Simulation summary

KPbP [P63mc]; r2SCAN+rVV10; Vzz at the P nucleus: -3.54 ×10²¹ V/m²; quadrupole asymmetry parameter for phosphorus: 0.00
C6H3N2SBr [P-1]; r2SCAN+rVV10; Vzz at the S nucleus: 19.7 ×10²¹ V/m²; quadrupole asymmetry parameter for sulfur: 0.01; size of the S NMR quadrupolar coupling CQ: 33.0 MHz; highest zero-field quadrupole resonance frequency of the S nuclei: 16.5 MHz; Vzz at the Br nucleus: 75.1 ×10²¹ V/m²; quadrupole asymmetry parameter for bromine: 0.10
Sr2Mg12Al7 [P-3]; r²SCAN; Vzz at the Sr nucleus: 3.31 ×10²¹ V/m²; quadrupole asymmetry parameter for strontium: 0.00; size of the Sr NMR quadrupolar coupling CQ: 24.4 MHz; highest zero-field quadrupole resonance frequency of the Sr nuclei: 4.07 MHz
CuAlSe2 [R3m]; r²SCAN; Vzz at the Cu nucleus: 7.46 ×10²¹ V/m²; quadrupole asymmetry parameter for copper: 0.00; size of the Cu NMR quadrupolar coupling CQ: 39.7 MHz; highest zero-field quadrupole resonance frequency of the Cu nuclei: 19.8 MHz; Vzz at the Al nucleus: -2.51 ×10²¹ V/m²; quadrupole asymmetry parameter for aluminum: 0.00
Mg2Ir3PtSn4 [P-4m2]; r²SCAN; Vzz at the Mg nucleus: 1.92 ×10²¹ V/m²; quadrupole asymmetry parameter for magnesium: 0.03; size of the Mg NMR quadrupolar coupling CQ: 9.25 MHz; highest zero-field quadrupole resonance frequency of the Mg nuclei: 2.77 MHz
Ba2EuReO6 [Fm-3m]; r²SCAN; Vzz at the Ba nucleus: 0.00 ×10²¹ V/m²; Vzz at the Eu nucleus: 0.00 ×10²¹ V/m²; Vzz at the Re nucleus: 0.00 ×10²¹ V/m²; Vzz at the O nucleus: 1.19 ×10²¹ V/m²; quadrupole asymmetry parameter for oxygen: 0.00; size of the O NMR quadrupolar coupling CQ: 0.735 MHz
ordered RbI0.625Br0.375 [R-3m]; r2SCAN+rVV10; Vzz at the Br nucleus: 1.01 ×10²¹ V/m²; quadrupole asymmetry parameter for bromine: 0.90; size of the Br NMR quadrupolar coupling CQ: 7.56 MHz; highest zero-field quadrupole resonance frequency of the Br nuclei: 4.26 MHz
Ag2CdSiSe3S [Cm]; r2SCAN+rVV10; Vzz at the Ag nucleus: -5.36 ×10²¹ V/m²; quadrupole asymmetry parameter for silver: 0.28; Vzz at the Cd nucleus: 8.42 ×10²¹ V/m²; quadrupole asymmetry parameter for cadmium: 0.04; Vzz at the Si nucleus: -0.55 ×10²¹ V/m²; quadrupole asymmetry parameter for silicon: 0.13
MgSnSi2O6 [C2/c]; r²SCAN; Vzz at the Mg nucleus: 3.72 ×10²¹ V/m²; quadrupole asymmetry parameter for magnesium: 0.71; size of the Mg NMR quadrupolar coupling CQ: 17.9 MHz; highest zero-field quadrupole resonance frequency of the Mg nuclei: 4.98 MHz; Vzz at the Sn nucleus: -23.8 ×10²¹ V/m²; quadrupole asymmetry parameter for tin: 0.33
YScCu3 [Cmcm]; r²SCAN; Vzz at the Y nucleus: 1.32 ×10²¹ V/m²; quadrupole asymmetry parameter for yttrium: 0.15; Vzz at the Sc nucleus: -1.30 ×10²¹ V/m²; quadrupole asymmetry parameter for scandium: 0.17; size of the Sc NMR quadrupolar coupling CQ: 6.92 MHz; highest zero-field quadrupole resonance frequency of the Sc nuclei: 1.48 MHz
Na2FeS2 [Ibam]; r²SCAN; Vzz at the Na nucleus: -0.43 ×10²¹ V/m²; quadrupole asymmetry parameter for sodium: 0.08; size of the Na NMR quadrupolar coupling CQ: 1.08 MHz; highest zero-field quadrupole resonance frequency of the Na nuclei: 0.541 MHz; Vzz at the Fe nucleus: -3.87 ×10²¹ V/m²; quadrupole asymmetry parameter for iron: 0.79
CsAg2GaF6 [R-3]; r²SCAN; Vzz at the Cs nucleus: 5.41 ×10²¹ V/m²; quadrupole asymmetry parameter for cesium: 0.00; size of the Cs NMR quadrupolar coupling CQ: 0.449 MHz; highest zero-field quadrupole resonance frequency of the Cs nuclei: 0.096 MHz; Vzz at the Ag nucleus: 4.07 ×10²¹ V/m²; quadrupole asymmetry parameter for silver: 0.00
NaTeO2Cl [P21/m]; r²SCAN; Vzz at the Na nucleus: 0.69 ×10²¹ V/m²; quadrupole asymmetry parameter for sodium: 0.40; size of the Na NMR quadrupolar coupling CQ: 1.75 MHz; highest zero-field quadrupole resonance frequency of the Na nuclei: 0.896 MHz; Vzz at the Te nucleus: -63.9 ×10²¹ V/m²; quadrupole asymmetry parameter for tellurium: 0.34
ordered Mg0.5Cd0.5Cr2O4 [F-43m]; r2SCAN+U; Vzz at the Mg nucleus: 0.168 ×10²¹ V/m²; quadrupole asymmetry parameter for magnesium: 0.00; size of the Mg NMR quadrupolar coupling CQ: 0.807 MHz; highest zero-field quadrupole resonance frequency of the Mg nuclei: 0.242 MHz; Vzz at the Cd nucleus: 0.50 ×10²¹ V/m²; quadrupole asymmetry parameter for cadmium: 0.00
Y8Ni2Pd [C2/m]; r²SCAN; Vzz at the Ni nucleus: -3.79 ×10²¹ V/m²; quadrupole asymmetry parameter for nickel: 0.91; size of the Ni NMR quadrupolar coupling CQ: 14.8 MHz; highest zero-field quadrupole resonance frequency of the Ni nuclei: 8.38 MHz; Vzz at the Pd nucleus: -2.06 ×10²¹ V/m²; quadrupole asymmetry parameter for palladium: 0.76
L12-ordered CoPt3; r²SCAN; Vzz at the Co nucleus: 0.00 ×10²¹ V/m²
LaMg5P4 [P-3m1]; r²SCAN; Vzz at the La nucleus: -1.62 ×10²¹ V/m²; quadrupole asymmetry parameter for lanthanum: 0.00; size of the La NMR quadrupolar coupling CQ: 8.07 MHz; highest zero-field quadrupole resonance frequency of the La nuclei: 1.73 MHz
SrNbTeO6 [P-31c]; r²SCAN; Vzz at the Sr nucleus: -0.62 ×10²¹ V/m²; quadrupole asymmetry parameter for strontium: 0.00; size of the Sr NMR quadrupolar coupling CQ: 4.54 MHz; highest zero-field quadrupole resonance frequency of the Sr nuclei: 0.756 MHz; Vzz at the Nb nucleus: 0.20 ×10²¹ V/m²; quadrupole asymmetry parameter for niobium: 0.00
Ca2Pt3GeSi4 [P-4m2]; r²SCAN; Vzz at the Ca nucleus: 1.29 ×10²¹ V/m²; quadrupole asymmetry parameter for calcium: 0.70; size of the Ca NMR quadrupolar coupling CQ: 1.27 MHz; highest zero-field quadrupole resonance frequency of the Ca nuclei: 0.259 MHz; Vzz at the Ge nucleus: -14.0 ×10²¹ V/m²; quadrupole asymmetry parameter for germanium: 0.00
La2IrCu [P4/mmm]; r²SCAN; Vzz at the La nucleus: 0.36 ×10²¹ V/m²; quadrupole asymmetry parameter for lanthanum: 0.00; size of the La NMR quadrupolar coupling CQ: 1.80 MHz; highest zero-field quadrupole resonance frequency of the La nuclei: 0.386 MHz; Vzz at the Cu nucleus: 0.51 ×10²¹ V/m²; quadrupole asymmetry parameter for copper: 0.00
RbAcSnSe3 [P21/m]; r2SCAN+rVV10; Vzz at the Sn nucleus: -11.8 ×10²¹ V/m²; quadrupole asymmetry parameter for tin: 0.09
La2YPd2 [P4/mbm]; r²SCAN; Vzz at the La nucleus: 7.48 ×10²¹ V/m²; quadrupole asymmetry parameter for lanthanum: 0.53; size of the La NMR quadrupolar coupling CQ: 37.3 MHz; highest zero-field quadrupole resonance frequency of the La nuclei: 7.75 MHz; Vzz at the Y nucleus: 1.69 ×10²¹ V/m²; quadrupole asymmetry parameter for yttrium: 0.00
Li2AcPO [Cmcm]; r²SCAN; Vzz at the Li nucleus: -0.123 ×10²¹ V/m²; quadrupole asymmetry parameter for lithium: 0.21; size of the Li NMR quadrupolar coupling CQ: 0.119 MHz; highest zero-field quadrupole resonance frequency of the Li nuclei: 0.060 MHz; Vzz at the Ac nucleus: 30.0 ×10²¹ V/m²; quadrupole asymmetry parameter for actinium: 0.42
Mg3Ir3Ga2 [Immm]; r²SCAN; Vzz at the Ga nucleus: -5.78 ×10²¹ V/m²; quadrupole asymmetry parameter for gallium: 0.19; size of the Ga NMR quadrupolar coupling CQ: 23.9 MHz; highest zero-field quadrupole resonance frequency of the Ga nuclei: 12.0 MHz